First-principles data

With HSE06 (partly with r2SCAN force constants) + T-matrix and Boltzmann transport, we obtain for Cl_O in β-Ga2O3 (threefold-coordinated O site with two octahedral Ga neighbors, charge state +1, free-carrier scattering neglected, defect concentration 1×10²⁰ cm⁻³, directionally averaged) (remark: the same calculation in r2SCAN missed its lab check on dopants that give free carriers; the defect's scattering is probably a little low) a lattice thermal conductivity at 300 K (with only the defect's force-constant change) of 14.8 W/(m K).
Calculations on Mg_In in ZnInGaO4 (space group R3m, no. 160) (orientationally averaged, ordered configuration, 1×10²⁰ cm⁻³ defects in the -1 charge state, without scattering by free carriers) with HSE06 (partly with r2SCAN force constants) + T-matrix and Boltzmann transport (remark: the same calculation in r2SCAN missed its lab check on dopants that give free carriers; the defect's scattering is probably a little low; the real, disordered material conducts heat much less well) yield a lattice thermal conductivity at 300 K (free paths limited by boundaries to 20 nm) of 5.45 W/(m K), a lattice thermal conductivity at 300 K (free paths limited by boundaries to 100 nm) of 9.72 W/(m K) and a lattice thermal conductivity at 300 K (free paths limited by boundaries to 1000 nm) of 16.5 W/(m K).
Calculations on Y_Al in sapphire (Al2O3) (neutral, defect concentration 1 × 10²⁰ cm⁻³) with PBEsol (partly with r2SCAN force constants) + T-matrix and Boltzmann transport (remark: the same calculation in r2SCAN missed its lab check) yield a lattice thermal conductivity at 300 K (perpendicular to c) of 26.4 W/(m K) and a lattice thermal conductivity at 300 K (along c) of 26.0 W/(m K).
Calculations on O_C in 3C-SiC (space group F-43m, no. 216) (charge state +1, 1 unpaired electron, free-carrier scattering neglected, defect concentration 1 × 10²⁰ cm⁻³) with HSE06 (partly with r2SCAN force constants) + T-matrix and Boltzmann transport (remark: the same calculation in r2SCAN missed its lab check on dopants that give free carriers; the defect's scattering is probably a little low; leaves out scattering by the defect's spin or reorientation) yield a lattice thermal conductivity at 300 K (with only the defect's force-constant change) of 263 W/(m K).
With HSE06 (partly with r2SCAN force constants) + T-matrix and Boltzmann transport, we obtain for Ge_Al in w-AlN (defects of charge -1 at 1×10²⁰ cm⁻³, no scattering by free electrons or holes, mean over crystal directions) (remark: the same calculation in r2SCAN missed its lab check on dopants that give free carriers) a lattice thermal conductivity at 300 K (with only the defect's mass change) of 186 W/(m K).
With r2SCAN + T-matrix and Boltzmann transport, we obtain for Ge_B in c-BP (q = +1, defect density 1×10²⁰ cm⁻³, without phonon-carrier scattering) (remark: this method missed its lab check on dopants that give free carriers) a lattice thermal conductivity at 300 K (free paths limited by boundaries to 20 nm) of 27.0 W/(m K), a lattice thermal conductivity at 300 K (free paths limited by boundaries to 100 nm) of 59.1 W/(m K) and a lattice thermal conductivity at 300 K (free paths limited by boundaries to 1000 nm) of 98.4 W/(m K).
With r2SCAN + T-matrix and Boltzmann transport, we obtain for Fe_Ga in zinc-blende GaAs (space group F-43m, no. 216) (charge state 0, 5 unpaired spins) (remark: this method missed its lab check; leaves out scattering by the defect's spin or reorientation; the change in the bonds probably reaches beyond the atoms calculated) a lattice thermal conductivity at 300 K (1e17 defects/cm³) of 42.6 W/(m K), a lattice thermal conductivity at 300 K (1e18 defects/cm³) of 42.5 W/(m K), a lattice thermal conductivity at 300 K (1e19 defects/cm³) of 41.7 W/(m K), a lattice thermal conductivity at 300 K (1e20 defects/cm³) of 36.0 W/(m K) and a lattice thermal conductivity at 300 K (1e21 defects/cm³) of 19.7 W/(m K).
With PBEsol (partly with r2SCAN force constants) + T-matrix and Boltzmann transport, we obtain for interstitial O in wurtzite GaN (space group P63mc) (neutral, 1e20 defects/cm³, averaged over directions) (remark: the same calculation in r2SCAN missed its lab check; rough, as an atom is too loosely held to be harmonic) a lattice thermal conductivity at 300 K (free paths limited by boundaries to 20 nm) of 16.5 W/(m K), a lattice thermal conductivity at 300 K (free paths limited by boundaries to 100 nm) of 35.8 W/(m K) and a lattice thermal conductivity at 300 K (free paths limited by boundaries to 1000 nm) of 60.0 W/(m K).
Calculations on Ge_In in c-In2O3 (+1 charge state on the S6 indium site, excluding phonon scattering by free carriers) with HSE06 (partly with r2SCAN force constants) + T-matrix and Boltzmann transport (remark: the same calculation in r2SCAN missed its lab check on dopants that give free carriers; the defect's scattering is probably a little low) yield a lattice thermal conductivity at 300 K (1e17 defects/cm³) of 12.8 W/(m K), a lattice thermal conductivity at 300 K (1e18 defects/cm³) of 12.8 W/(m K), a lattice thermal conductivity at 300 K (1e19 defects/cm³) of 12.7 W/(m K), a lattice thermal conductivity at 300 K (1e20 defects/cm³) of 12.2 W/(m K) and a lattice thermal conductivity at 300 K (1e21 defects/cm³) of 9.83 W/(m K).
With HSE06 (partly with r2SCAN force constants) + T-matrix and Boltzmann transport, we obtain for Cd_In in ZB InP (q = -1, defect density 1×10²⁰ cm⁻³, without phonon-carrier scattering) (remark: the same calculation in r2SCAN missed its lab check on dopants that give free carriers; the defect's scattering is probably a little low) a lattice thermal conductivity at 300 K (free paths limited by boundaries to 20 nm) of 4.55 W/(m K), a lattice thermal conductivity at 300 K (free paths limited by boundaries to 100 nm) of 11.7 W/(m K) and a lattice thermal conductivity at 300 K (free paths limited by boundaries to 1000 nm) of 28.6 W/(m K).
With r2SCAN + T-matrix and Boltzmann transport, we obtain for B_i in cubic diamond (C) (q = -1, defect density 1×10²⁰ cm⁻³, without phonon-carrier scattering) (remark: this method missed its lab check on dopants that give free carriers) a lattice thermal conductivity at 300 K (free paths limited by boundaries to 20 nm) of 62.3 W/(m K), a lattice thermal conductivity at 300 K (free paths limited by boundaries to 100 nm) of 169 W/(m K) and a lattice thermal conductivity at 300 K (free paths limited by boundaries to 1000 nm) of 369 W/(m K).
Calculations on Cl_P in zinc-blende GaP (q = +2, defect density 1×10²⁰ cm⁻³, without phonon-carrier scattering) with HSE06 (partly with r2SCAN force constants) + T-matrix and Boltzmann transport (remark: the same calculation in r2SCAN missed its lab check on dopants that give free carriers; the defect's scattering is probably a little low) yield a lattice thermal conductivity at 300 K (free paths limited by boundaries to 20 nm) of 6.21 W/(m K), a lattice thermal conductivity at 300 K (free paths limited by boundaries to 100 nm) of 12.2 W/(m K) and a lattice thermal conductivity at 300 K (free paths limited by boundaries to 1000 nm) of 20.8 W/(m K).
With HSE06 (partly with r2SCAN force constants) + T-matrix and Boltzmann transport, we obtain for B_i in zinc-blende AlAs (q = +1, no scattering by free electrons or holes) (remark: the same calculation in r2SCAN missed its lab check on dopants that give free carriers; the defect's scattering is probably a little low; from a small supercell, whose images affect the defect strongly) a lattice thermal conductivity at 300 K (1e17 defects/cm³) of 99.4 W/(m K), a lattice thermal conductivity at 300 K (1e18 defects/cm³) of 94.4 W/(m K), a lattice thermal conductivity at 300 K (1e19 defects/cm³) of 70.9 W/(m K), a lattice thermal conductivity at 300 K (1e20 defects/cm³) of 31.8 W/(m K) and a lattice thermal conductivity at 300 K (1e21 defects/cm³) of 11.0 W/(m K).
With HSE06 (partly with r2SCAN force constants) + T-matrix and Boltzmann transport, we obtain for O_N in beta-Si3N4 (N 2c site on the threefold axis, -1 charge state, free-carrier scattering neglected, directionally averaged) (remark: the same calculation in r2SCAN missed its lab check on dopants that give free carriers; the defect's scattering is probably a little low; this method makes the pure crystal's conductivity far too high) a lattice thermal conductivity at 300 K (1e17 defects/cm³) of 204 W/(m K), a lattice thermal conductivity at 300 K (1e18 defects/cm³) of 201 W/(m K), a lattice thermal conductivity at 300 K (1e19 defects/cm³) of 181 W/(m K), a lattice thermal conductivity at 300 K (1e20 defects/cm³) of 112 W/(m K) and a lattice thermal conductivity at 300 K (1e21 defects/cm³) of 47.4 W/(m K).
With r2SCAN + T-matrix and Boltzmann transport, we obtain for C_i in diamond cubic Si (space group Fd-3m, no. 227) (neutral, defect concentration 1 × 10²⁰ cm⁻³) (remark: this method missed its lab check; rough, as its electronic state depends on the k-points; rough, as an atom is too loosely held to be harmonic) a lattice thermal conductivity at 300 K (with only the defect's force-constant change, as if it had no mass) of 70.6 W/(m K).